DFT results

formula	symmetry	system	method	remark	result
SiTeSe	C2/m, No. 12	-	r2SCAN+rVV10	-	mass density 4.11 g cm⁻³; decomposition energy ΔE_d (compound minus competing phases) 32 meV per atom; cohesive energy 3.60 eV per atom
InGa₂AsSe₃	Pmm2, No. 25	-	r2SCAN+rVV10	-	total magnetic moment per atom 0.0 Bohr magnetons per atom
Na₂ZrO₃ (sodium metazirconate)	C2/m, No. 12	-	the study of doping limits (r2SCAN, against HSE06's band edges)	-	CBM energy minus n-type Fermi-level pinning energy 0.57 eV
Li₁₀PbHg₅Sn₄Te₂₀	I222, No. 23	Cuᵢ defect	r2SCAN+rVV10	with one Li atom pushed out of its site	ΔV on adding one Cu atom 2.4 Å^3
Lu₂YC	Immm, No. 71	-	r2SCAN+D4	-	E_form -0.3 eV per atom
(130) Ca₉Bi₂Te₆ surface	Cmc2₁, No. 36	-	r2SCAN+rVV10	-	VBM depth below vacuum 3.9 eV
(001) CaRh₂ZnP surface	P4/nmm, No. 129	-	PET-MAD	-	ΔE_ads of undissociated N₂ (relaxed and computed with an ML potential) -0.54 eV
(210) TiTe₄ surface	P4/mcc, No. 124	-	r2SCAN+rVV10	-	workfunction 4.5 eV
SnGe3O8	Immm	-	DFT (r2SCAN)	-	total magnetic moment per atom 0.0 Bohr magnetons per atom
PdS₂ (palladium disulfide)	Pbca, No. 61	Hᵢ defect	r2SCAN+rVV10, against HSE06's band edges	-	donor transition level below the conduction band minimum 0.48 eV; acceptor ionization energy ΔE_A from the valence band edge 0.75 eV; energy separation between the deepest defect level and the nearest band edge 0.48 eV; H⁺ interstitial formation energy at the valence band edge 0.76 eV
HgCdSi2As4	Pc	-	DFT (r2SCAN)	-	ionisation energy of a hydrogen-like donor 2.1 meV; orbit radius of a donor electron in the hydrogenic model 197.8 Å; static dielectric constant for point-charge screening 17.6
Re₅B₆	P6₃/mmc, No. 194	-	DFT (r2SCAN)	-	E_form -0.4 eV per atom
EuTi₁₆Ge₁₅O₄₈	R3, No. 146	-	r2SCAN+U+rVV10	the magnetic order is undecided	total magnetic moment per atom 0.1 Bohr magnetons per atom
(101) Ba₄GeO₃ surface	P2₁/m, No. 11	-	RPBE	-	RPBE-calculated nitrogen adsorption energy ΔE_N* 0.27 eV
HoCoSn	Pnma	(201) surface	DFT (r2SCAN)	-	workfunction 3.8 eV
LuSc₂WRu₄	R-3m, No. 166	-	DFT (r2SCAN)	-	B_0 183 GPa
InAlSb2	I-42d	interstitial H	r2SCAN, against HSE06's band edges	-	donor transition level below the conduction band minimum 0.65 eV; acceptor ionization energy ΔE_A from the valence band edge 0.57 eV; energy separation between the deepest defect level and the nearest band edge 0.57 eV; H⁺ interstitial formation energy at the valence band edge 1.37 eV
Ti3CN2	Immm	-	DFT (r2SCAN)	-	E_form -1.7 eV per atom
AlGe₂AsO₈	Cmmm, No. 65	-	r2SCAN+rVV10	-	E_form -2.1 eV per atom
CoAlGeO5	Cc	(10-1) surface, no spin	DFT (r2SCAN)	may be polar	E_surf 1.6 J m-2
Mn₄AlSn₂Sb₂	P2/m, No. 10	-	DFT (r2SCAN)	-	mass density 6.55 g cm⁻³; decomposition energy ΔE_d (compound minus competing phases) 130 meV per atom; cohesive energy 3.18 eV per atom; total DOS at the Fermi energy 0.45 per eV per atom
CoNiSi	Pnma, No. 62	-	DFT (r2SCAN)	-	mass density 7.68 g cm⁻³; decomposition energy ΔE_d (compound minus competing phases) 16 meV per atom; cohesive energy 5.09 eV per atom; total DOS at the Fermi energy 0.43 per eV per atom
(110) Ag₂ZnSiS₄ surface	Pc, No. 7	-	DFT (r2SCAN)	-	E_surf 0.3 J m-2
La₆FeTe₈	I-4, No. 82	-	r2SCAN+rVV10	-	mass density 6.95 g cm⁻³; cohesive energy 5.01 eV per atom
La₇Nb	Fm-3m, No. 225	-	DFT (LDA)	-	calculated VBM–CBM gap 0.0 eV
Fe₂AlB₂	Cmmm, No. 65	elements: metals	DFT (r2SCAN)	-	lowest formation energy of an A_B + B_A antisite defect pair 1.98 eV
CaGe	P2₁/c, No. 14	-	DFT (r2SCAN)	-	total magnetic moment per atom 0.0 Bohr magnetons per atom
Ca₂DyTaO₆	P2₁/c, No. 14	-	hybrid DFT (HSE06)	4f levels left out	calculated VBM–CBM gap 5.7 eV
(02-21) InGaN₂ surface	R3m, No. 160	-	DFT (r2SCAN)	may be polar	E_surf 1.8 J m-2
AgGaGe2O6	C2/c	-	DFT (r2SCAN)	-	E_form -1.6 eV per atom
CuNb₇S₁₆	Pmma, No. 51	-	a learned potential, harmonic, on a structure that the potential relaxed and DFT didn't	-	frequency of the softest zone-centre optic mode with a machine-learning interatomic potential (negative when imaginary) -118 cm^-1; highest zone-centre mode wavenumber from an ML force field neglecting LO/TO splitting 408 cm^-1; phonon ω_min over cell-doubling q (ML potential, < 0 if imaginary) -118 cm^-1; MLIP minimum phonon frequency ω_min (negative if imaginary, otherwise 0) -118 cm^-1; highest phonon frequency from a machine-learned interatomic potential 408 cm^-1
K₇In₇Al₂S₁₆	P1, No. 1	-	r2SCAN+rVV10	-	mean atomic volume 27 A^3/atom